a mean-field microkinetic model on RPBE//rev-vdW-DF2 (worse than guessing on published processes) run on Ir(CH2CHCH2)3/AlH3(N(CH3)3) thermal ALD process for IrAl on Al/Ir-terminated IrAl(110), doses: 10 Pa for 2 s then 100 Pa for 10 s, with 5 s purges (remark: this model missed its lab check; the model has no sink for the precursor's carbon, so any that stays limits growth; the cycles deposit an excess of the co-reactant's metal, with solid AlN favoured; the co-reactant alone keeps depositing its own metal) finished: net Al growth per cycle at 400 °C = 6.4e+06 atoms/nm², net Ir growth per cycle at 400 °C = 0.00 atoms/nm²
ωB97M-V with measured sublimation enthalpies run on reaction Rh(C2H4)2(acac)(g) + 3/2 N2H4(g) → Rh(s) + 2 C2H4(g) + 3 HCN(g) + 2 CO(g) + 5 H2(g), acac: acetylacetonate (remark: this method missed its lab check) finished: reaction enthalpy ΔH at T = 298 K = 4.25 eV
ωB97M-V//r²SCAN+rVV10 run on Ru(EtCp)2 adsorbed on fluorinated α-Al2O3(0001), with 15.3 bridging F per nm², coverage 0.73 per nm², intact (remark: not checked against measurements) finished: adsorption energy, defined as E(adsorbate/surface) − E(surface) − E(free adsorbate) = -0.68 eV
rev-vdW-DF2 run on Nb(CH3O)5 adsorbate on NbSi2(10-12), Si-terminated finished: shortest Nb–Si bond length between adsorbate and surface = 2.75 Å, nearest-neighbour distance from adsorbate Nb to surface Nb = 3.09 Å, shortest O–Si bond length between adsorbate and surface = 1.74 Å, shortest O–Nb bond length between adsorbate and surface = 2.19 Å, longest intra-adsorbate Nb-O bond length = 2.42 Å, longest intra-adsorbate C-O bond length = 1.46 Å
rev-vdW-DF2 run on elementary step cyclo[CH(CH2CH3)CH2CH2CH2CH2]* → cyclo[C(CH2CH3)CH2CH2CH2CH2]* + H* over Si-terminated IrSi(011) (lattice parameters b < a < c) (remark: not checked against measurements) finished: reaction energy E_rxn, non-interacting separate adsorbates = -0.37 eV
ωB97M-V/C-PCM//B3LYP-D4 run on wet-etch step in which aqueous HF2⁻ breaks the Si-O bond of the SiO2 cluster model Si(OH)3-OSiH3, 4 further explicit waters, etchant at 1 mol/L, associative path (remark: this method missed its lab check) finished: ΔG‡(25 °C, largest rise from reactants or any earlier minimum) = 55.6 kJ/mol, log10 of the reaction rate per bond in 1/s from the Eyring equation at 25 °C with 1 M etchant = 3.1
PBE0-D3(BJ)//ωB97X-D3(BJ) run on gas-phase dissociation NiF(dmamp) → NiF + dmamp, dmamp: 1-dimethylamino-2-methyl-2-propoxo (remark: not checked against measurements) finished: bond dissociation energy D_0 = 4.54 eV
CCSD(T)//PBE0-D3(BJ) run on gas-phase reaction TiCl4(OH2) → TiCl4 + H2O (remark: not checked against measurements) finished: BDE_298 = 29.4 kJ/mol